perturbation theory (r2SCAN) predicts that LaP (P63/mmc, hexagonal) (temperature: 900, bands: hse06, carriers: electrons, doping: 19) has an ε_∞ (AMSET input) of 15.6.
perturbation theory (r2SCAN) gives AlHg2CuTe4 (I-42m, tetragonal) (temperature: 600, bands: hse06, carriers: holes, doping: 19) an ε_∞ (AMSET input) of 11.5.
perturbation theory (r2SCAN) predicts that Bi2Sn3Au3Pt2Sc5 (Imm2, orthorhombic) (temperature: 300, bands: hse06, carriers: holes, doping: 19) has an ε_∞ (AMSET input) of 20.6.
perturbation theory (r2SCAN) gives Cu2AuVSe4 (P-42m) (temperature: 600, bands: hse06, carriers: holes, doping: 19) an ε_∞ (AMSET input) of 8.1.
perturbation theory (r2SCAN) gives ZnSb2O6 (P42/mnm, tetragonal) an ε_∞ (AMSET input) of 4.2.
perturbation theory (r2SCAN) predicts that BaNiC2 (P41) (temperature: 600, bands: hse06, carriers: electrons, doping: 19) has an ε_∞ (AMSET input) of 10.7.
perturbation theory (r2SCAN) predicts that Ti2Cu7NaSe8 (P-4m2, tetragonal) (temperature: 300, bands: hse06, carriers: electrons, doping: 19) has an ε_∞ (AMSET input) of 7.8.
perturbation theory (r2SCAN) predicts that Cu2SiTe3 (Cc, monoclinic) (temperature: 900, bands: hse06, carriers: holes, doping: 19) has an ε_∞ (AMSET input) of 14.6.
perturbation theory (r2SCAN) gives Al2Te5 (I4/m, tetragonal) (temperature: 300, bands: hse06, carriers: electrons, doping: 19) an ε_∞ (AMSET input) of 11.0.
perturbation theory (r2SCAN) predicts that ZnCdCu4O8 (I-4, tetragonal) (temperature: 900, bands: hse06, carriers: electrons, doping: 19) has an ε_∞ (AMSET input) of 10.2.
perturbation theory (r2SCAN) gives GaAsSe4 (I-4, tetragonal) (temperature: 900, bands: hse06, carriers: electrons, doping: 19) an ε_∞ (AMSET input) of 7.7.
perturbation theory (r2SCAN) gives BiCu3La3Sb3 (C2, monoclinic) an ε_∞ (AMSET input) of 22.7.
perturbation theory (r2SCAN) predicts that SiC (R-3m) (temperature: 900, bands: hse06, carriers: holes, doping: 19) has an ε_∞ (AMSET input) of 7.2.
perturbation theory (r2SCAN) gives Sn2TeSe (Pmc21, orthorhombic) (temperature: 600, bands: hse06, carriers: electrons, doping: 19) an ε_∞ (AMSET input) of 18.4.
perturbation theory (r2SCAN) gives hexagonal GaInO3 (P63/mmc, hexagonal) (temperature: 300, bands: hse06, carriers: electrons, doping: 19) an ε_∞ (AMSET input) of 4.1.
perturbation theory (r2SCAN) predicts that CuAs2 (Pca21, orthorhombic) (temperature: 600, bands: hse06, carriers: electrons, doping: 19) has an ε_∞ (AMSET input) of 18.7.
perturbation theory (r2SCAN) predicts that TlIn3S3 (Pnnm) (temperature: 300, bands: hse06, carriers: electrons, doping: 19) has an ε_∞ (AMSET input) of 9.2.
perturbation theory (r2SCAN) predicts that Ag3TaSe4 (P-43m) (temperature: 900, bands: hse06, carriers: electrons, doping: 19) has an ε_∞ (AMSET input) of 5.2.
perturbation theory (r2SCAN) gives rock-salt PbTe (Fm-3m) an ε_∞ (AMSET input) of 23.5.
perturbation theory (r2SCAN) predicts that BiNaTeSe (R-3m, rhombohedral) has an ε_∞ (AMSET input) of 10.8.
perturbation theory (r2SCAN) gives Ag2SiTe3 (Cmc21, orthorhombic) (temperature: 600, bands: hse06, carriers: holes, doping: 19) an ε_∞ (AMSET input) of 10.2.
perturbation theory (r2SCAN) predicts that CdCu2GeSe2S2 (C2, monoclinic) has an ε_∞ (AMSET input) of 9.7.
perturbation theory (r2SCAN) gives SnGa4Zn6Rb4Sb12 (I-43m, cubic) (temperature: 600, bands: hse06, carriers: holes, doping: 19) an ε_∞ (AMSET input) of 13.9.
perturbation theory (r2SCAN) gives Nb2MgCu4Te8 (C222, orthorhombic) (temperature: 600, bands: hse06, carriers: holes, doping: 19) an ε_∞ (AMSET input) of 7.5.